Q: What does N12 give for As1 Nb3 Te3 (P6_3/m, No. 176)?
A: The average DOS within approximately ±0.4 eV of the Fermi level is 0.473 states/eV per atom.

Q: What does OFR2 give for Si10 Ta2 W3 (C2/m, No. 12)?
A: The average DOS within approximately ±0.4 eV of the Fermi level is 0.231 states/eV per atom.

Q: What does DFT (LDA) give for Na_Pt (site 3 of 3) in tetragonal Pt3Al (P4/mbm, No. 127) (8.33% Na-doped)?
A: The average DOS within approximately ±0.4 eV of the Fermi level is 0.468 states/eV per atom.

Q: What does rMS-RPBEl give for Al6 Mn1 (Cmcm, No. 63)?
A: The average DOS within approximately ±0.4 eV of the Fermi level is 0.313 states/eV per atom.

Q: What does HSE12s give for Cl1 Re6 S23 Ta6 (P1, No. 1)?
A: The average DOS within approximately ±0.4 eV of the Fermi level is 0.165 states/eV per atom.

Task: estimate the DFT-HSE06 result for neutral Mg_Ag (site 4 of 5) in Ag7 Ba2 Mg1 (P-4m2, No. 115) (30 atoms/cell).
Answer: average DOS within approximately ±0.4 eV of the Fermi level 0.374 states/eV per atom

Q: What does r2SCAN+SOC give for neutral V_Ta in C3 Nb1 Ta1 Ti2 (R3m, No. 160) (28 atoms/cell)?
A: The average DOS within approximately ±0.4 eV of the Fermi level is 0.486 states/eV per atom.

Q: What does AM05 give for Mo3 Nb1 Ta2 (P4/mmm, No. 123)?
A: The average DOS within approximately ±0.4 eV of the Fermi level is 0.756 states/eV per atom.

Q: What does DFT (LDA) give for BaSiGe (Amm2)?
A: The average DOS within approximately ±0.4 eV of the Fermi level is 0.514 states/eV per atom.

Q: What does DFT-PBEsol give for neutral H_i in As1 Ca2 Rh3 (R-3m, No. 166) (24 atoms/cell)?
A: The average DOS within approximately ±0.4 eV of the Fermi level is 0.518 states/eV per atom.

Task: estimate the BEEF-vdW result for a neutral Sc-on-Sr antisite (site 1 of 2) in Sr3ScTa2O9 (P-3m1) (30-atom cell).
Answer: average DOS within approximately ±0.4 eV of the Fermi level 0.347 states/eV per atom

Q: What does vdW-DF3-opt2 give for Ni_Fe in Fe1 Nb2 Pd1 (P4/mmm, No. 123) (12.5% Ni-doped)?
A: The average DOS within approximately ±0.4 eV of the Fermi level is 0.935 states/eV per atom.